Relaxed structures from a DFT study of Ti(N(CH3)2)3Cp adsorbed on Si-terminated C54-TiSi2(111) precovered with 13.2 H per nm²

They can include metastable forms and reference structures, such as a clean host or a free molecule. Learned potentials proposed many of the starting structures, and made any amorphous part.

A slab (C11H47N3Si64Ti33), relaxed in rev-vdW-DF2 with the first 40 atoms held:
158
Lattice="13.9682 0 0 -5.9337 13.0041 0 0 0 27.5" pbc="T T F"
Si 10.981 0.555 6
Si 1.509 2.181 6
Si 6.006 3.806 6
Si 10.502 5.432 6
Si 1.03 7.057 6
Si 5.526 8.683 6
Si -3.946 10.308 6
Si 0.551 11.934 6
Si 8.08 1.548 6.934
Si -1.392 3.174 6.934
Si 3.104 4.799 6.934
Si 7.601 6.425 6.934
Si -1.871 8.05 6.934
Si 2.625 9.676 6.934
Si 7.122 11.301 6.934
Si -2.35 12.927 6.934
Ti 13.449 0.798 7.256
Ti 3.977 2.423 7.256
Ti 8.473 4.049 7.256
Ti -0.999 5.674 7.256
Ti 3.498 7.3 7.256
Ti 7.994 8.925 7.256
Ti -1.478 10.551 7.256
Ti 3.019 12.176 7.256
Ti 6.051 0.165 8.19
Ti 10.548 1.791 8.19
Ti 1.076 3.416 8.19
Ti 5.572 5.042 8.19
Ti 10.068 6.667 8.19
Ti 0.597 8.293 8.19
Ti 5.093 9.918 8.19
Ti -4.379 11.544 8.19
Si 1.948 1.04 8.512
Si 6.445 2.666 8.512
Si 10.941 4.291 8.512
Si 1.469 5.917 8.512
Si 5.965 7.542 8.512
Si -3.506 9.168 8.512
Si 0.99 10.793 8.512
Si 5.486 12.419 8.512
Si 8.492 0.474 9.433
Si -0.936 2.049 9.425
Si 3.476 3.702 9.433
Si 8.026 5.312 9.418
Si -1.463 6.961 9.402
Si 3.056 8.573 9.394
Si 7.538 10.2 9.431
Si -1.905 11.796 9.419
Si 4.301 1.308 9.71
Si -0.662 4.539 9.707
Si 3.827 6.184 9.741
Si 8.329 7.802 9.698
Si -1.13 9.416 9.715
Si 3.359 11.08 9.69
Si 7.852 12.668 9.717
Si 8.837 2.94 9.764
Si 10.907 0.613 10.509
Si 5.886 3.887 10.462
Si -4.01 10.351 10.519
Si 10.46 5.484 10.648
Si 0.983 7.176 10.578
Si 1.444 2.296 10.749
Si 5.506 8.778 10.661
Si 0.557 12.069 10.678
Ti 1.324 9.665 10.928
Ti 6.783 1.558 11.039
Ti 1.768 4.81 11.031
Ti 6.27 6.347 11.016
Ti -3.124 7.988 11.009
Ti 5.836 11.265 11.005
Ti -3.67 12.829 10.999
Ti 11.337 3.073 11.061
Ti -1.161 5.833 11.836
Ti 7.89 8.962 11.938
Ti 2.936 12.24 11.936
Si 4.634 0.097 11.989
Ti 13.463 0.821 11.988
Ti 3.89 2.445 11.983
Si 8.656 6.641 12.023
Ti 3.4 7.349 12.022
Si 3.662 9.871 11.971
Ti -1.442 10.573 11.977
Ti 8.504 4.144 12.062
Si 9.142 1.764 12.222
Si 4.147 5.008 12.222
Si -0.508 8.253 12.239
Si 8.223 11.471 12.203
Si -0.264 3.422 12.292
H -2.155 7.248 12.465
Si 6.094 3.684 12.77
Si 11.1 0.57 12.872
Si -3.804 10.185 12.888
Si 1.989 0.917 13.25
H 4.651 1.143 13.237
Si 1.09 6.342 13.162
Si 5.933 7.552 13.202
H 8.584 7.732 13.245
Si 1.04 10.747 13.194
H 3.801 10.966 13.17
Si 11.075 4.212 13.27
H -1.299 9.216 13.297
H 7.645 12.498 13.342
H 8.784 2.824 13.402
H 9.604 4.927 13.448
H 3.781 6.083 13.403
H 2.063 7.591 13.391
H 4.433 8.213 13.406
H 6.585 9.003 13.399
H 1.669 12.205 13.421
H 0.5 1.375 13.542
H 2.605 2.376 13.464
H -2.132 5.581 13.519
H -0.462 11.33 13.46
H 7.331 4.362 13.592
H -0.033 3.472 13.793
H 1.291 10.117 14.535
H 2.284 0.268 14.571
H 11.232 3.628 14.644
H 1.173 5.815 14.583
H 6.119 6.966 14.576
H 10.204 7.063 14.708
C -3.286 7.861 15.269
H -1.172 7.17 15.358
C -1.918 7.914 15.625
H 8.613 5.372 15.725
C -3.927 9.003 15.817
H 8.98 9.238 15.759
H 8.166 6.98 16.37
C -1.705 9.097 16.386
C -2.942 9.768 16.503
C 8.503 5.972 16.654
H -0.758 9.419 16.814
H 10.287 4.02 16.948
H -3.121 10.701 17.032
H 7.686 5.506 17.241
H -0.157 6.869 17.179
N 9.734 6.014 17.422
Ti -3.202 7.627 17.679
C 10.131 4.678 17.829
C -0.308 6.681 18.247
H 11.063 4.707 18.405
H -0.074 5.613 18.434
H 9.346 4.201 18.45
N -1.659 6.998 18.673
H 0.44 7.274 18.813
H 8.091 7.171 19.117
N 9.725 8.494 19.059
H 7.648 8.898 19.281
H -2.752 9.96 19.364
H -4.425 10.597 19.386
C 8.408 8.132 19.541
C -3.785 9.732 19.662
C -1.776 6.757 20.108
H -1.552 5.698 20.348
H -2.788 6.985 20.462
H 8.4 8.04 20.647
H -1.052 7.374 20.678
H -3.801 9.657 20.768

A slab (C11H47N3Si64Ti33), relaxed in rev-vdW-DF2 with the first 40 atoms held:
158
Lattice="13.9682 0 0 -5.9337 13.0041 0 0 0 27.5" pbc="T T F"
Si 10.981 0.555 6
Si 1.509 2.181 6
Si 6.006 3.806 6
Si 10.502 5.432 6
Si 1.03 7.057 6
Si 5.526 8.683 6
Si -3.946 10.308 6
Si 0.551 11.934 6
Si 8.08 1.548 6.934
Si -1.392 3.174 6.934
Si 3.104 4.799 6.934
Si 7.601 6.425 6.934
Si -1.871 8.05 6.934
Si 2.625 9.676 6.934
Si 7.122 11.301 6.934
Si -2.35 12.927 6.934
Ti 13.449 0.798 7.256
Ti 3.977 2.423 7.256
Ti 8.473 4.049 7.256
Ti -0.999 5.674 7.256
Ti 3.498 7.3 7.256
Ti 7.994 8.925 7.256
Ti -1.478 10.551 7.256
Ti 3.019 12.176 7.256
Ti 6.051 0.165 8.19
Ti 10.548 1.791 8.19
Ti 1.076 3.416 8.19
Ti 5.572 5.042 8.19
Ti 10.068 6.667 8.19
Ti 0.597 8.293 8.19
Ti 5.093 9.918 8.19
Ti -4.379 11.544 8.19
Si 1.948 1.04 8.512
Si 6.445 2.666 8.512
Si 10.941 4.291 8.512
Si 1.469 5.917 8.512
Si 5.965 7.542 8.512
Si -3.506 9.168 8.512
Si 0.99 10.793 8.512
Si 5.486 12.419 8.512
Si 8.52 0.432 9.43
Si 13.02 2.051 9.434
Si 3.533 3.691 9.415
Si 8.037 5.298 9.428
Si 3.06 8.543 9.44
Si 7.542 10.213 9.411
Si -1.923 11.815 9.431
Si -1.457 6.951 9.458
Si 4.327 1.31 9.706
Si 8.835 2.911 9.705
Si -0.642 4.54 9.712
Si 3.854 6.145 9.732
Si 8.327 7.796 9.682
Si -1.119 9.428 9.703
Si 3.376 11.033 9.721
Si 7.877 12.664 9.724
Si 5.958 3.903 10.613
Si -4.079 10.372 10.575
Si 10.961 0.624 10.706
Si 1.499 2.229 10.692
Si 10.51 5.527 10.697
Si 1.01 7.122 10.711
Si 5.462 8.75 10.688
Si 0.579 12.031 10.694
Ti 6.279 6.372 10.948
Ti 6.831 1.552 11.008
Ti 11.291 3.124 10.974
Ti 1.84 4.735 11.007
Ti 1.324 9.63 10.98
Ti 5.831 11.24 11.003
Ti -3.161 8.072 11.117
Ti -3.634 12.813 11.072
Ti 13.369 0.83 11.944
Ti 8.414 4.113 11.916
Ti -1.059 5.727 11.943
Si 8.696 6.606 11.94
Ti -1.573 10.648 11.901
Si 4.789 0.157 11.993
Si 9.242 1.765 12.036
Ti 3.889 2.397 11.994
Si -0.252 3.359 12.018
Ti 3.438 7.292 11.961
Si -0.718 8.273 12.024
Ti 7.841 8.94 11.954
Si 3.736 9.849 12.042
Ti 2.953 12.233 11.955
Si 4.378 4.887 12.226
Si 8.252 11.451 12.199
H -2.854 11.856 12.567
Si 6.214 3.045 13.164
Si 10.944 4.195 13.23
Si 5.917 7.414 13.239
Si -4.056 9.886 13.17
Si 1.859 0.984 13.283
H 4.424 1.084 13.305
Si 1.476 5.817 13.274
Si 0.955 10.697 13.251
Si 5.486 12.347 13.269
H 7.148 4.309 13.387
H 6.551 8.869 13.45
H 12.109 0.765 13.487
H 0.365 1.526 13.503
H 2.529 2.423 13.474
H 9.455 4.761 13.467
H -2.323 5.617 13.468
H -0.015 6.391 13.498
H 2.178 7.232 13.51
H 4.427 7.943 13.521
H -0.548 11.236 13.514
H 1.664 12.108 13.505
H 3.99 12.927 13.494
H 8.786 8.762 13.564
H 6.362 2.455 14.55
H 2.126 0.358 14.62
H 11.183 3.555 14.565
H 1.703 5.168 14.607
H 6.223 6.787 14.569
H 1.193 10.029 14.573
H -3.751 10.278 14.594
H 5.724 11.715 14.608
H 9.86 6.682 14.698
H -1.574 7.448 15.217
C 10.174 7.372 15.478
H 8.457 4.067 15.643
H -1.26 5.216 15.821
C -2.463 7.764 15.757
H 8.057 5.737 16.134
C 9.322 7.999 16.427
C 8.409 4.767 16.503
H 8.24 7.904 16.486
H 0.217 5.886 16.578
H 10.221 2.875 16.652
C -0.665 5.233 16.745
H -0.278 4.205 16.904
C -2.489 8.631 16.883
H 7.635 4.366 17.19
N 9.695 4.868 17.169
C -3.838 8.783 17.286
H -1.619 9.088 17.35
C 10.143 3.532 17.544
Ti 10.746 6.431 17.649
N -1.46 5.664 17.88
H 11.118 3.568 18.042
H -4.195 9.377 18.123
H 9.416 3.05 18.23
C -0.709 5.537 19.114
H 0.205 6.168 19.104
H -0.369 4.491 19.264
N 10.239 6.692 19.495
H 8.872 5.095 19.617
H -2.448 8.353 19.773
H -1.323 5.825 19.974
C 9.245 5.928 20.225
C -3.234 7.793 20.299
H 8.381 6.562 20.516
H 9.925 8.503 20.571
H 9.67 5.516 21.163
H -2.797 7.424 21.248

A slab (C11H47N3Si64Ti33), relaxed in rev-vdW-DF2 with the first 40 atoms held:
158
Lattice="13.9682 0 0 -5.9337 13.0041 0 0 0 27.5" pbc="T T F"
Si 10.981 0.555 6
Si 1.509 2.181 6
Si 6.006 3.806 6
Si 10.502 5.432 6
Si 1.03 7.057 6
Si 5.526 8.683 6
Si -3.946 10.308 6
Si 0.551 11.934 6
Si 8.08 1.548 6.934
Si -1.392 3.174 6.934
Si 3.104 4.799 6.934
Si 7.601 6.425 6.934
Si -1.871 8.05 6.934
Si 2.625 9.676 6.934
Si 7.122 11.301 6.934
Si -2.35 12.927 6.934
Ti 13.449 0.798 7.256
Ti 3.977 2.423 7.256
Ti 8.473 4.049 7.256
Ti -0.999 5.674 7.256
Ti 3.498 7.3 7.256
Ti 7.994 8.925 7.256
Ti -1.478 10.551 7.256
Ti 3.019 12.176 7.256
Ti 6.051 0.165 8.19
Ti 10.548 1.791 8.19
Ti 1.076 3.416 8.19
Ti 5.572 5.042 8.19
Ti 10.068 6.667 8.19
Ti 0.597 8.293 8.19
Ti 5.093 9.918 8.19
Ti -4.379 11.544 8.19
Si 1.948 1.04 8.512
Si 6.445 2.666 8.512
Si 10.941 4.291 8.512
Si 1.469 5.917 8.512
Si 5.965 7.542 8.512
Si -3.506 9.168 8.512
Si 0.99 10.793 8.512
Si 5.486 12.419 8.512
Si 8.512 0.45 9.409
Si 13.021 2.05 9.432
Si 3.538 3.688 9.418
Si 8.038 5.288 9.441
Si 3.063 8.536 9.442
Si 7.522 10.22 9.417
Si -1.919 11.818 9.426
Si -1.466 6.945 9.46
Si 4.332 1.311 9.706
Si 8.853 2.905 9.728
Si -0.644 4.537 9.71
Si 3.852 6.141 9.727
Si 8.324 7.791 9.687
Si -1.139 9.425 9.686
Si 3.375 11.047 9.725
Si 7.885 12.663 9.721
Si 10.943 0.653 10.615
Si 5.974 3.894 10.62
Si -4.102 10.371 10.579
Si 1.501 2.229 10.688
Si 10.504 5.527 10.701
Si 1.001 7.112 10.709
Si 5.46 8.77 10.704
Si 0.582 12.035 10.678
Ti 11.291 3.13 10.95
Ti 6.269 6.374 10.945
Ti 1.287 9.614 10.947
Ti 6.877 1.552 11.04
Ti 1.844 4.733 11.002
Ti -3.179 8.069 11.111
Ti 5.843 11.275 11.052
Ti -3.623 12.809 11.078
Ti 13.383 0.858 11.919
Ti 8.443 4.06 11.944
Ti -1.069 5.727 11.944
Ti 7.841 8.947 11.945
Ti -1.609 10.641 11.88
Si 4.804 0.157 11.989
Ti 3.889 2.393 11.992
Si -0.248 3.374 12.017
Si 8.674 6.577 11.952
Ti 3.427 7.287 11.96
Si -0.738 8.271 12.002
Ti 2.928 12.173 11.991
Si 3.619 9.823 12.061
Si 9.388 1.656 12.248
Si 4.394 4.878 12.225
Si 8.239 11.474 12.229
H -2.848 11.858 12.579
Si 6.217 3.053 13.185
Si 10.962 4.173 13.228
Si 5.917 7.414 13.236
Si -4.05 9.93 13.171
Si 0.863 10.652 13.221
Si 5.234 12.863 13.182
Si 1.857 0.99 13.278
H 4.435 1.081 13.301
Si 1.468 5.827 13.266
H 3.512 10.889 13.308
H 12.155 1.077 13.408
H 7.167 4.305 13.404
H 6.549 8.873 13.448
H 0.364 1.539 13.487
H 2.531 2.426 13.47
H 9.469 4.705 13.494
H -2.331 5.609 13.466
H -0.024 6.394 13.497
H 2.168 7.244 13.5
H 4.42 7.926 13.524
H 8.824 8.765 13.531
H -0.64 11.154 13.52
H 1.54 12.088 13.458
H 1.152 9.995 14.539
H 2.112 0.368 14.619
H 6.316 2.488 14.585
H 11.243 3.525 14.55
H 1.698 5.169 14.594
H 6.229 6.783 14.563
H -3.785 10.306 14.607
H 5.356 12.271 14.569
H 9.787 6.63 14.673
H -1.701 7.553 15.194
C 10.057 7.334 15.456
H 8.535 3.916 15.647
C -2.608 7.811 15.735
H -1.25 5.346 15.788
H 8.033 5.558 16.14
C 9.166 7.905 16.404
C 8.454 4.615 16.506
H 0.182 6.12 16.536
H 8.092 7.74 16.463
H 10.377 2.841 16.636
C -0.651 5.404 16.709
H -0.191 4.407 16.865
C -2.69 8.673 16.863
H 7.719 4.167 17.207
N 9.741 4.802 17.151
C 9.922 8.737 17.265
H -1.851 9.184 17.331
C 10.279 3.499 17.525
Ti 10.691 6.429 17.625
N -1.467 5.779 17.848
H 11.262 3.6 17.999
H 9.527 9.306 18.103
H 9.599 2.979 18.231
C -0.709 5.688 19.079
H 0.168 6.369 19.073
H -0.311 4.661 19.223
N 10.178 6.658 19.473
H 8.898 4.991 19.603
H -2.597 8.383 19.738
H -1.337 5.935 19.943
C 9.226 5.845 20.207
C -3.352 7.788 20.27
H 8.329 6.433 20.495
H 9.772 8.457 20.54
H 9.671 5.46 21.147
H -2.895 7.447 21.221

A slab (C11H47N3Si64Ti33), relaxed in rev-vdW-DF2 with the first 40 atoms held:
158
Lattice="13.9682 0 0 -5.9337 13.0041 0 0 0 27.5" pbc="T T F"
Si 10.981 0.555 6
Si 1.509 2.181 6
Si 6.006 3.806 6
Si 10.502 5.432 6
Si 1.03 7.057 6
Si 5.526 8.683 6
Si -3.946 10.308 6
Si 0.551 11.934 6
Si 8.08 1.548 6.934
Si -1.392 3.174 6.934
Si 3.104 4.799 6.934
Si 7.601 6.425 6.934
Si -1.871 8.05 6.934
Si 2.625 9.676 6.934
Si 7.122 11.301 6.934
Si -2.35 12.927 6.934
Ti 13.449 0.798 7.256
Ti 3.977 2.423 7.256
Ti 8.473 4.049 7.256
Ti -0.999 5.674 7.256
Ti 3.498 7.3 7.256
Ti 7.994 8.925 7.256
Ti -1.478 10.551 7.256
Ti 3.019 12.176 7.256
Ti 6.051 0.165 8.19
Ti 10.548 1.791 8.19
Ti 1.076 3.416 8.19
Ti 5.572 5.042 8.19
Ti 10.068 6.667 8.19
Ti 0.597 8.293 8.19
Ti 5.093 9.918 8.19
Ti -4.379 11.544 8.19
Si 1.948 1.04 8.512
Si 6.445 2.666 8.512
Si 10.941 4.291 8.512
Si 1.469 5.917 8.512
Si 5.965 7.542 8.512
Si -3.506 9.168 8.512
Si 0.99 10.793 8.512
Si 5.486 12.419 8.512
Si 8.492 0.474 9.433
Si 13.031 2.049 9.425
Si 3.476 3.702 9.433
Si 8.026 5.312 9.418
Si -1.463 6.961 9.402
Si 3.056 8.573 9.394
Si 7.538 10.201 9.432
Si -1.905 11.796 9.419
Si 4.301 1.308 9.71
Si -0.663 4.538 9.706
Si 3.827 6.184 9.741
Si 8.329 7.802 9.699
Si -1.131 9.416 9.716
Si 3.359 11.08 9.69
Si 7.852 12.668 9.717
Si 8.838 2.94 9.764
Si 10.907 0.613 10.509
Si 5.886 3.887 10.462
Si -4.011 10.35 10.519
Si 10.46 5.484 10.648
Si 0.981 7.176 10.578
Si 1.444 2.296 10.749
Si 5.506 8.778 10.661
Si 0.557 12.069 10.678
Ti 1.323 9.664 10.93
Ti 6.783 1.558 11.039
Ti 1.767 4.809 11.03
Ti 6.27 6.347 11.016
Ti -3.124 7.988 11.009
Ti 5.835 11.265 11.005
Ti -3.67 12.828 11.001
Ti 11.336 3.073 11.061
Ti -1.16 5.832 11.834
Ti 7.891 8.962 11.941
Ti 2.937 12.24 11.936
Si 4.635 0.097 11.989
Ti 13.462 0.822 11.988
Ti 3.89 2.445 11.983
Si 8.656 6.641 12.024
Ti 3.398 7.349 12.021
Si 3.661 9.871 11.971
Ti -1.44 10.572 11.979
Ti 8.504 4.144 12.062
Si 9.141 1.764 12.222
Si 4.146 5.009 12.222
Si -0.509 8.251 12.245
Si 8.219 11.473 12.203
Si -0.265 3.422 12.292
H -2.148 7.251 12.463
Si 6.093 3.685 12.77
Si 11.099 0.571 12.871
Si -3.803 10.192 12.885
H 4.651 1.143 13.237
Si 1.091 6.341 13.161
Si 5.928 7.554 13.202
H 8.585 7.731 13.248
Si 1.042 10.748 13.196
H 3.802 10.966 13.169
Si 1.988 0.918 13.25
Si 11.074 4.214 13.27
H -1.299 9.215 13.305
H 7.643 12.5 13.342
H 8.783 2.824 13.402
H 3.78 6.084 13.402
H 2.063 7.59 13.391
H 4.428 8.217 13.402
H 6.581 9.004 13.399
H 1.67 12.206 13.421
H 0.499 1.376 13.541
H 2.605 2.377 13.464
H 9.603 4.927 13.45
H -2.135 5.584 13.515
H -0.46 11.333 13.461
H 7.331 4.36 13.592
H -0.033 3.473 13.793
H 1.294 10.117 14.535
H 2.283 0.27 14.572
H 11.235 3.63 14.643
H 1.176 5.81 14.58
H 6.106 6.968 14.575
H 10.189 7.112 14.685
C -3.248 7.837 15.296
H -1.191 6.987 15.354
H 8.393 5.556 15.606
C -1.884 7.766 15.662
C -3.809 8.985 15.913
H 9.118 9.302 15.865
H 8.114 7.157 16.353
C -1.592 8.88 16.498
C 8.344 6.104 16.571
C -2.779 9.631 16.651
H 9.891 3.954 16.752
H -0.629 9.102 16.953
H 7.482 5.688 17.131
H -0.203 6.508 17.136
H -2.896 10.537 17.241
N 9.57 5.97 17.335
C 9.816 4.578 17.667
Ti -3.202 7.449 17.687
H 10.751 4.471 18.231
C -0.391 6.225 18.177
H 8.987 4.162 18.274
H -0.247 5.128 18.256
N -1.721 6.606 18.617
H 0.39 6.694 18.809
H 8.052 7.189 19.113
N 9.83 8.312 19.145
H 7.818 8.934 19.44
H -2.488 9.572 19.534
C 8.484 8.063 19.616
H -4.079 10.384 19.658
C -3.535 9.433 19.84
C -1.882 6.24 20.02
H -1.747 5.147 20.159
H -2.878 6.513 20.386
H -1.12 6.738 20.654
H 8.473 7.873 20.709
H -3.539 9.263 20.936

A slab (C11H47N3Si64Ti33), relaxed in rev-vdW-DF2 with the first 40 atoms held:
158
Lattice="13.9682 0 0 -5.9337 13.0041 0 0 0 27.5" pbc="T T F"
Si 10.981 0.555 6
Si 1.509 2.181 6
Si 6.006 3.806 6
Si 10.502 5.432 6
Si 1.03 7.057 6
Si 5.526 8.683 6
Si -3.946 10.308 6
Si 0.551 11.934 6
Si 8.08 1.548 6.934
Si -1.392 3.174 6.934
Si 3.104 4.799 6.934
Si 7.601 6.425 6.934
Si -1.871 8.05 6.934
Si 2.625 9.676 6.934
Si 7.122 11.301 6.934
Si -2.35 12.927 6.934
Ti 13.449 0.798 7.256
Ti 3.977 2.423 7.256
Ti 8.473 4.049 7.256
Ti -0.999 5.674 7.256
Ti 3.498 7.3 7.256
Ti 7.994 8.925 7.256
Ti -1.478 10.551 7.256
Ti 3.019 12.176 7.256
Ti 6.051 0.165 8.19
Ti 10.548 1.791 8.19
Ti 1.076 3.416 8.19
Ti 5.572 5.042 8.19
Ti 10.068 6.667 8.19
Ti 0.597 8.293 8.19
Ti 5.093 9.918 8.19
Ti -4.379 11.544 8.19
Si 1.948 1.04 8.512
Si 6.445 2.666 8.512
Si 10.941 4.291 8.512
Si 1.469 5.917 8.512
Si 5.965 7.542 8.512
Si -3.506 9.168 8.512
Si 0.99 10.793 8.512
Si 5.486 12.419 8.512
Si 8.489 0.47 9.434
Si 13.026 2.056 9.42
Si 3.476 3.711 9.424
Si 8.03 5.312 9.413
Si -1.463 6.969 9.408
Si 3.075 8.572 9.389
Si 7.542 10.201 9.43
Si -1.903 11.819 9.425
Si 4.294 1.32 9.692
Si -0.675 4.551 9.712
Si 3.84 6.187 9.739
Si 8.332 7.801 9.697
Si -1.141 9.449 9.732
Si 3.355 11.08 9.689
Si 7.842 12.671 9.698
Si 8.836 2.936 9.76
Si 10.906 0.609 10.51
Si 5.909 3.891 10.468
Si 1.005 7.173 10.517
Si -4.029 10.361 10.505
Si 1.427 2.295 10.73
Si 10.464 5.488 10.652
Si 5.521 8.776 10.655
Si 0.536 12.058 10.731
Ti 1.35 9.642 10.941
Ti 6.782 1.554 11.037
Ti 1.773 4.799 11.03
Ti 6.284 6.349 11.012
Ti -3.121 7.997 11.013
Ti 5.84 11.265 11
Ti -3.69 12.849 10.959
Ti 11.321 3.071 11.056
Ti -1.17 5.81 11.885
Ti 7.901 8.959 11.942
Ti 2.955 12.238 11.934
Ti 13.452 0.816 11.974
Ti 3.861 2.452 11.966
Si 8.665 6.638 12.026
Ti 3.454 7.359 12.025
Si 3.696 9.871 11.954
Ti -1.42 10.638 12.044
Si 4.62 0.128 12.052
Ti 8.49 4.139 12.052
Si 9.133 1.759 12.219
Si 4.173 5.005 12.196
Si -0.616 8.31 12.168
Si 8.238 11.476 12.195
Si -0.294 3.39 12.274
H -2.165 7.255 12.504
Si 6.083 3.631 12.778
Si 1.065 6.628 12.839
Si 11.1 0.589 12.874
Si -3.802 10.147 12.866
H 3.861 10.967 13.147
Si 1.96 0.945 13.214
Si 5.964 7.546 13.207
Si 1.169 10.658 13.234
H -1.712 12.051 13.221
H 4.531 1.226 13.264
Si 11.031 4.174 13.274
H 8.585 7.723 13.255
H -1.271 9.222 13.34
H 7.638 12.497 13.33
H 2.543 2.42 13.418
H 8.769 2.823 13.396
H 9.574 4.916 13.447
H 3.788 6.059 13.382
H 4.469 8.206 13.41
H 6.594 9.008 13.393
H 0.465 1.376 13.528
H -2.185 5.547 13.533
H 2.22 7.499 13.549
H 1.75 12.129 13.47
H 7.307 4.359 13.571
H -0.291 11.059 13.613
H -0.041 3.492 13.768
H 2.277 0.292 14.529
H 1.528 9.955 14.513
H 11.179 3.59 14.648
H 6.15 6.966 14.581
H 10.405 7.162 14.564
H -0.975 7.47 15.257
C -3.173 7.884 15.277
H 8.351 5.222 15.636
C -1.816 8.038 15.649
H -1.357 5.267 15.983
C -3.941 8.806 16.041
H 8.948 8.94 15.999
H 8.242 6.932 16.14
C 8.409 5.913 16.503
C -1.743 9.05 16.643
H 0.251 5.66 16.667
H 9.813 3.704 16.763
C -0.761 5.267 16.907
C -3.055 9.525 16.88
H -0.833 9.386 17.137
H -0.633 4.208 17.212
H 7.56 5.653 17.171
N 9.675 5.781 17.201
C 9.84 4.397 17.63
Ti -2.951 7.136 17.57
H -3.341 10.291 17.596
N -1.413 6.029 17.957
H 10.788 4.261 18.162
H 9.014 4.095 18.306
H 0.338 6.306 19.131
C -0.696 5.911 19.211
N -3.414 7.736 19.35
H -0.607 4.849 19.519
H -1.901 9.212 19.47
H 8.968 6.378 19.632
H -1.218 6.456 20.006
C -2.769 8.842 20.032
C 9.459 7.212 20.147
H -3.466 9.691 20.194
H 8.698 7.995 20.348
H -2.406 8.529 21.032
H 9.819 6.856 21.133

A slab (H24Si64Ti32), relaxed in rev-vdW-DF2 with the first 40 atoms held:
120
Lattice="13.9682 0 0 -5.9337 13.0041 0 0 0 27.5" pbc="T T F"
Si 10.981 0.555 6
Si 1.509 2.181 6
Si 6.006 3.806 6
Si 10.502 5.432 6
Si 1.03 7.057 6
Si 5.526 8.683 6
Si -3.946 10.308 6
Si 0.551 11.934 6
Si 8.08 1.548 6.934
Si -1.392 3.174 6.934
Si 3.104 4.799 6.934
Si 7.601 6.425 6.934
Si -1.871 8.05 6.934
Si 2.625 9.676 6.934
Si 7.122 11.301 6.934
Si -2.35 12.927 6.934
Ti 13.449 0.798 7.256
Ti 3.977 2.423 7.256
Ti 8.473 4.049 7.256
Ti -0.999 5.674 7.256
Ti 3.498 7.3 7.256
Ti 7.994 8.925 7.256
Ti -1.478 10.551 7.256
Ti 3.019 12.176 7.256
Ti 6.051 0.165 8.19
Ti 10.548 1.791 8.19
Ti 1.076 3.416 8.19
Ti 5.572 5.042 8.19
Ti 10.068 6.667 8.19
Ti 0.597 8.293 8.19
Ti 5.093 9.918 8.19
Ti -4.379 11.544 8.19
Si 1.948 1.04 8.512
Si 6.445 2.666 8.512
Si 10.941 4.291 8.512
Si 1.469 5.917 8.512
Si 5.965 7.542 8.512
Si -3.506 9.168 8.512
Si 0.99 10.793 8.512
Si 5.486 12.419 8.512
Si 8.521 0.431 9.431
Si 13.017 2.053 9.438
Si 3.532 3.691 9.415
Si 8.035 5.297 9.426
Si 3.061 8.542 9.44
Si 7.54 10.212 9.409
Si -1.924 11.814 9.43
Si -1.456 6.951 9.456
Si 4.326 1.311 9.704
Si 8.836 2.91 9.705
Si -0.64 4.541 9.714
Si 3.854 6.145 9.732
Si 8.325 7.804 9.675
Si -1.121 9.43 9.701
Si 3.377 11.032 9.721
Si 7.878 12.665 9.725
Si 5.957 3.902 10.614
Si -4.083 10.376 10.573
Si 10.961 0.624 10.707
Si 1.498 2.231 10.691
Si 10.516 5.526 10.69
Si 1.008 7.122 10.71
Si 5.463 8.749 10.69
Si 0.578 12.03 10.693
Ti 6.28 6.371 10.949
Ti 6.83 1.551 11.005
Ti 11.291 3.128 10.988
Ti 1.839 4.736 11.011
Ti 1.324 9.63 10.978
Ti 5.836 11.239 11.007
Ti -3.161 8.072 11.106
Ti -3.634 12.816 11.067
Ti 13.372 0.827 11.946
Ti 8.41 4.11 11.916
Ti -1.064 5.731 11.945
Si 8.699 6.601 11.913
Ti -1.578 10.649 11.9
Si 4.786 0.157 11.99
Si 9.239 1.764 12.036
Ti 3.889 2.399 11.992
Si -0.252 3.36 12.019
Ti 3.433 7.293 11.959
Si -0.719 8.276 12.02
Ti 7.842 8.93 11.958
Si 3.737 9.851 12.042
Ti 2.952 12.234 11.953
Si 4.377 4.888 12.224
Si 8.272 11.444 12.212
H -2.854 11.856 12.571
Si 6.212 3.041 13.166
Si 10.93 4.228 13.243
Si 5.909 7.407 13.242
Si -4.046 9.876 13.174
Si 0.955 10.701 13.248
Si 1.861 0.987 13.28
H 4.424 1.086 13.301
Si 1.467 5.824 13.278
Si 5.485 12.345 13.271
H 7.149 4.3 13.393
H 6.551 8.859 13.45
H 12.111 0.761 13.488
H 0.366 1.526 13.502
H 2.529 2.425 13.469
H 9.437 4.8 13.463
H -2.342 5.651 13.475
H -0.022 6.403 13.494
H 2.172 7.239 13.504
H 4.421 7.943 13.516
H -0.548 11.241 13.508
H 1.663 12.112 13.499
H 3.99 12.926 13.491
H 8.814 8.721 13.565
H 6.359 2.44 14.545
H 2.131 0.361 14.615
H 11.16 3.591 14.58
H 1.69 5.185 14.615
H 6.211 6.777 14.569
H 1.195 10.033 14.568
H -3.719 10.135 14.628
H 5.719 11.713 14.609
